| compound | symmetry | system | theory | remark | result |
|---|---|---|---|---|---|
| beta-tritin tetranitride | - | - | DFT (PBE) | without LO-TO splitting | highest phonon wavenumber at q = 0 (without LO–TO splitting) 736 1/cm |
| rhombohedral LiCo₃Fe₃Si₃Ge | #160 | - | WC | doubtful: it includes the strain energy of another functional's geometry | energy relative to the composition-weighted average of LiCo₃Fe₃Ge₄ and LiCo₃Fe₃Si₄ in their R3m forms 1.22 meV atom⁻¹ |
| Bi₂S₂Se | - | 2D sheet | r2SCAN+D3(BJ) | doubtful | E_vac − E_CBM 5.01 eV |
| orthorhombic HfMoSi | #62 | (010) surface plane, film 3.5 angstroms in thickness | DFT (PBEsol) | - | workfunction 3.98 eV |
| rhombohedral Mn₄Si₃Ge | #146 | As on the Si site, As doping level: 8.33% | DFT (PBEsol) | - | lattice parameter along the a axis 6.377 Å; cell parameter along the c axis 7.882 Å; mean dopant–neighbour distance over the 13 closest atoms 2.618 Å; volume change per atom 0.634 % |
| trigonal Si₂GeSn | #156 | (112̄0) surface plane, hydrogen-terminated film, 8.2 Å thick | DFT (LDA) | - | E_vac − E_CBM 3.61 eV |
| trigonal PtPdNi₂Si₂ | #156 | (112̄0) surface plane, film 5.8 angstroms in thickness | DFT (LDA) | - | specific surface energy 1.97 J m-2 |
| CsGaS₂-mC16 | - | neutral Ga vacancy, supercell size: 32 atoms, reference: pure elements | PET-OMat-S+D3(BJ) (machine-learned potential) | - | ΔE_f 3.87 eV |
| hexagonal LaPd₅ | #191 | - | r2SCAN+SOC | doubtful: it includes the strain energy of another functional's geometry | ΔE_f -0.59 eV per atom |
| famatinite Cu₃SbS₄ | #121 | Pt on the Cu site (site 1 of 2), sublattice concentration 1/12 | DFT (r2SCAN) | - | electronic density of states near the Fermi level (within about 0.4 eV) 0.344 states/eV per atom |
| trigonal GaAlN₂ | #156 | (112̄0) surface plane, film 9.4 angstroms in thickness | PET-MAD-S 1.6 (machine-learned potential) | - | specific surface energy 2.18 J m-2 |
| tetragonal Mg₂CdPI₂Cl | #123 | - | DFT (PBE) | - | lattice parameter along the a axis 5.685 Å; cell parameter along the c axis 5.847 Å; ρ_calc 4.228 g/cm3; nearest-neighbor distance averaged over all atoms 2.843 Å; average nearest-neighbor distance around Cl (CN = 4) 2.843 Å; average nearest-neighbor distance around I (CN = 4) 2.883 Å |